DFT-r2SCAN run on Pb3Au3La2Ca (Imm2) finished: width of the middle 80% of the filled Au d states = 0.91 eV
DFT-r2SCAN run on half-Heusler PbAuY finished: width of the middle 80% of the filled Au d states = 1.07 eV